| Compound | Space group | Functional | Remark | Result |
|---|---|---|---|---|
| Fe11Co3Ir2 | Pm-3m, cubic | r2SCAN | - | maximum magnetic moment on an individual atom 3.02 μB; μ_0M_s 2.29 T; absolute spin polarisation at the Fermi level 42 %; ferromagnetic stabilization energy relative to the lowest competing magnetic order 245 meV per magnetic atom |
| BPH2F6 | P21/m, monoclinic | r²SCAN+D4 | - | density ρ 2.28 g cm⁻³ |
| cubic molybdenum monocarbide | Fm-3m, cubic | PBE | - | shear modulus G 153 GPa; modulus of elasticity in tension 399 GPa |
| K2NiF4-type barium orthoplumbate | - | HSE06 | - | calculated minimum direct band gap 3.11 eV |
| YO(OH) | P63mc | r²SCAN+rVV10 | - | E_f -2.74 eV atom⁻¹ |
| Hf(SO4)(SeO3) | Pmn21 | r2SCAN | - | magnetic moment per atom 0.00 μB/atom |
| Li2Mn2(PO4)3 | P21/c, monoclinic | r²SCAN+U | the magnetic order is undecided | maximum magnetic moment on an individual atom 3.36 μB; μ_0M_s 0.00 T; ferromagnetic stabilization energy relative to the lowest competing magnetic order 0.0 meV per magnetic atom |
| SrCoTeO6 | P312, trigonal | r2SCAN | the magnetic order is undecided | magnetic moment per atom 0.11 μB/atom |